DFT results

InGaZnO<sub>4</sub> in a low-density amorphous state at 5.53 g/cm³, O atom (neighbours Ga at 1.85 Å (which has 4 O), Zn at 1.86 Å (2 O), Ga at 1.87 Å (4 O); 3.16 Å from the defect) at an O vacancy (charge +1; the missing O was bonded to 2 Ga and 2 Zn; nearest metals Zn at 1.8 Å, Ga at 2.1 Å, Ga at 2.4 Å, Zn at 2.6 Å and Ga at 3.1 Å); HSE06 on r2SCAN geometries (remark: not checked against measurements; a learned potential made the glass; this form is never the stable one in HSE06); isotropic hyperfine interaction constant of the ¹⁷O nucleus -71.0 MHz; ¹⁷O hyperfine tensor eigenvalue closest to zero -52.0 MHz; ¹⁷O hyperfine coupling A<sub>yy</sub> (intermediate-magnitude principal value) -52.0 MHz; ¹⁷O HFC tensor principal value of greatest magnitude -108 MHz
In-Ga-Zn oxide (amorphous, 1:3:6 metal atomic ratio), O atom (neighbours Zn at 1.92 Å (which has 5 O), Zn at 1.94 Å (4 O), Zn at 1.99 Å (5 O), Zn at 2.00 Å (5 O); 2.33 Å from the defect) at interstitial H (charge 0; as H on metal; nearest metals Zn at 1.8 Å, Zn at 2.4 Å, Ga at 2.7 Å, Ga at 2.8 Å and In at 3.3 Å); HSE06 on r2SCAN geometries (remark: a learned potential made the glass; the structure isn't a minimum in HSE06; this form is never the stable one in HSE06); isotropic hyperfine interaction constant of the ¹⁷O nucleus -57.0 MHz; ¹⁷O hyperfine tensor eigenvalue closest to zero -33.0 MHz; ¹⁷O hyperfine coupling A<sub>yy</sub> (intermediate-magnitude principal value) -34.0 MHz; ¹⁷O HFC tensor principal value of greatest magnitude -103 MHz
amorphous In-Ga-O with In:Ga = 1:1, O atom (neighbours Ga at 1.84 Å (which has 4 O), In at 2.06 Å (4 O), In at 2.27 Å (6 O); H at 2.05 Å; 2.05 Å from the defect) at interstitial H (charge 0; as H on metal; nearest metals In at 1.9 Å, Ga at 2.3 Å, In at 2.5 Å, Ga at 2.9 Å and In at 3.1 Å); r2SCAN (remark: a learned potential made the glass; the structure isn't a minimum in HSE06; this form is never the stable one in HSE06); isotropic hyperfine interaction constant of the ¹⁷O nucleus -33.9 MHz; ¹⁷O hyperfine tensor eigenvalue closest to zero -8.0 MHz; ¹⁷O hyperfine coupling A<sub>yy</sub> (intermediate-magnitude principal value) -9.0 MHz; ¹⁷O HFC tensor principal value of greatest magnitude -84.7 MHz
Ga<sub>2</sub>O<sub>3</sub> in the amorphous phase, O atom (neighbours Ga at 1.82 Å (which has 4 O), Ga at 1.82 Å (4 O); H at 1.94 Å; 1.94 Å from the defect) with the most spin in its sphere at interstitial H (charge 0; as H on metal; nearest metals Ga at 1.8 Å, Ga at 2.5 Å, Ga at 2.5 Å, Ga at 2.8 Å and Ga at 3.0 Å); LAK on r2SCAN geometries (remark: a learned potential made the glass; this form is never the stable one in HSE06); isotropic hyperfine interaction constant of the ¹⁷O nucleus -83.0 MHz; ¹⁷O hyperfine tensor eigenvalue closest to zero -23.0 MHz; ¹⁷O hyperfine coupling A<sub>yy</sub> (intermediate-magnitude principal value) -24.0 MHz; ¹⁷O HFC tensor principal value of greatest magnitude -201 MHz
In-Ga-Zn oxide (amorphous, 2:1:1 metal atomic ratio), O atom (neighbours Ga at 1.88 Å (which has 3 O), In at 2.15 Å (6 O), In at 2.16 Å (5 O); 2.87 Å from the defect) at an O vacancy (charge +1; the missing O was bonded to 1 In and 2 Ga; nearest metals Ga at 1.8 Å, In at 2.0 Å, Ga at 2.2 Å, Zn at 3.4 Å and In at 3.6 Å); r2SCAN (remark: not checked against measurements; a learned potential made the glass; this form is never the stable one in HSE06); isotropic hyperfine interaction constant of the ¹⁷O nucleus -48.6 MHz; ¹⁷O hyperfine tensor eigenvalue closest to zero -40.6 MHz; ¹⁷O hyperfine coupling A<sub>yy</sub> (intermediate-magnitude principal value) -41.0 MHz; ¹⁷O HFC tensor principal value of greatest magnitude -64.3 MHz
In-Ga-Zn oxide (amorphous, 4:1:1 metal atomic ratio), O atom (neighbours Ga at 1.84 Å (which has 3 O), Zn at 2.00 Å (4 O), Zn at 2.03 Å (4 O), Zn at 2.20 Å (4 O); 2.6 Å from the defect) at an O vacancy (charge +1; the missing O was bonded to 1 In, 1 Ga and 2 Zn; nearest metals Ga at 1.7 Å, Zn at 2.3 Å, In at 2.4 Å, Zn at 2.5 Å and Zn at 3.3 Å); HSE06 on r2SCAN geometries (remark: not checked against measurements; a learned potential made the glass; it may ionize in a larger cell; this form is never the stable one in HSE06); isotropic hyperfine interaction constant of the ¹⁷O nucleus -50.3 MHz; ¹⁷O hyperfine tensor eigenvalue closest to zero -40.8 MHz; ¹⁷O hyperfine coupling A<sub>yy</sub> (intermediate-magnitude principal value) -41.1 MHz; ¹⁷O HFC tensor principal value of greatest magnitude -69.2 MHz
amorphous In-Ga-Zn oxide (In:Ga:Zn = 5:1:6), O atom (neighbours Ga at 1.82 Å (which has 4 O), Zn at 1.87 Å (4 O), Zn at 1.95 Å (5 O); 2.42 Å from the defect) at interstitial H (charge 0; as H on metal; nearest metals Zn at 1.6 Å, Zn at 1.8 Å, Zn at 2.4 Å, Zn at 3.2 Å and Zn at 3.3 Å); HSE06 on r2SCAN geometries (remark: a learned potential made the glass; the structure isn't a minimum in HSE06; this form is never the stable one in HSE06); isotropic hyperfine interaction constant of the ¹⁷O nucleus -29.1 MHz; ¹⁷O hyperfine tensor eigenvalue closest to zero -7.4 MHz; ¹⁷O hyperfine coupling A<sub>yy</sub> (intermediate-magnitude principal value) -7.8 MHz; ¹⁷O HFC tensor principal value of greatest magnitude -72.1 MHz
amorphous Ga-Zn-O with Ga:Zn = 1:1, O atom (neighbours Ga at 1.84 Å (which has 4 O), Ga at 1.87 Å (4 O), Zn at 1.98 Å (3 O); 3.26 Å from the defect) at an O vacancy (charge +1; the missing O was bonded to 1 Ga and 2 Zn; nearest metals Zn at 1.6 Å, Zn at 2.0 Å, Ga at 2.8 Å, Ga at 3.2 Å and Ga at 3.4 Å); r2SCAN (remark: not checked against measurements; a learned potential made the glass; this form is never the stable one in HSE06); isotropic hyperfine interaction constant of the ¹⁷O nucleus -41.5 MHz; ¹⁷O hyperfine tensor eigenvalue closest to zero -33.7 MHz; ¹⁷O hyperfine coupling A<sub>yy</sub> (intermediate-magnitude principal value) -34.0 MHz; ¹⁷O HFC tensor principal value of greatest magnitude -56.7 MHz
amorphous Ga-Zn oxide (Ga:Zn = 5:1), O atom (neighbours Ga at 1.83 Å (which has 4 O), Ga at 1.84 Å (5 O), Zn at 1.96 Å (4 O); 2.4 Å from the defect) at interstitial H (charge 0; as H on metal; nearest metals Zn at 1.9 Å, Ga at 2.2 Å, Ga at 2.8 Å, Ga at 2.9 Å and Ga at 3.0 Å); r2SCAN (remark: a learned potential made the glass; this form is never the stable one in HSE06); isotropic hyperfine interaction constant of the ¹⁷O nucleus -15.4 MHz; ¹⁷O hyperfine tensor eigenvalue closest to zero -2.5 MHz; ¹⁷O hyperfine coupling A<sub>yy</sub> (intermediate-magnitude principal value) -2.8 MHz; ¹⁷O HFC tensor principal value of greatest magnitude -41.1 MHz
amorphous Ga-Zn-O with Ga:Zn = 2:1, O atom (neighbours Ga at 1.86 Å (which has 3 O), Ga at 1.87 Å (4 O), Ga at 2.06 Å (5 O); 2.69 Å from the defect) at an O vacancy holding one H (charge 0; as H on metal; the missing O was bonded to 2 Ga and 1 Zn; nearest metals Ga at 1.6 Å, Ga at 1.8 Å, Zn at 2.1 Å, Ga at 3.2 Å and Ga at 3.3 Å); LAK on r2SCAN geometries (remark: not checked against measurements; a learned potential made the glass; this form is never the stable one in HSE06); isotropic hyperfine interaction constant of the ¹⁷O nucleus -53.3 MHz; ¹⁷O hyperfine tensor eigenvalue closest to zero -39.7 MHz; ¹⁷O hyperfine coupling A<sub>yy</sub> (intermediate-magnitude principal value) -40.1 MHz; ¹⁷O HFC tensor principal value of greatest magnitude -80.1 MHz
amorphous In-Ga-Zn oxide (In:Ga:Zn = 3:1:1), O atom (neighbours In at 2.01 Å (which has 5 O), In at 2.04 Å (3 O), In at 2.11 Å (6 O); 2.74 Å from the defect) at an O vacancy holding one H (charge 0; as H on metal; the missing O was bonded to 4 In; nearest metals In at 2.1 Å, In at 2.1 Å, In at 2.6 Å, In at 2.6 Å and In at 2.9 Å); r2SCAN (remark: not checked against measurements; a learned potential made the glass; it may ionize in a larger cell; this form is never the stable one in HSE06); isotropic hyperfine interaction constant of the ¹⁷O nucleus -25.8 MHz; ¹⁷O hyperfine tensor eigenvalue closest to zero -13.3 MHz; ¹⁷O hyperfine coupling A<sub>yy</sub> (intermediate-magnitude principal value) -13.7 MHz; ¹⁷O HFC tensor principal value of greatest magnitude -50.6 MHz
amorphous In-Ga-O with In:Ga = 2:1, O atom (neighbours In at 2.06 Å (which has 5 O), In at 2.20 Å (6 O), In at 2.27 Å (6 O); 3.36 Å from the defect) at an O vacancy (charge +1; the missing O was bonded to 4 In; nearest metals In at 2.1 Å, In at 2.1 Å, In at 2.4 Å, In at 2.4 Å and Ga at 3.8 Å); HSE06 on r2SCAN geometries (remark: not checked against measurements; a learned potential made the glass; it may ionize in a larger cell); isotropic hyperfine interaction constant of the ¹⁷O nucleus -36.3 MHz; ¹⁷O hyperfine tensor eigenvalue closest to zero -26.1 MHz; ¹⁷O hyperfine coupling A<sub>yy</sub> (intermediate-magnitude principal value) -26.3 MHz; ¹⁷O HFC tensor principal value of greatest magnitude -56.6 MHz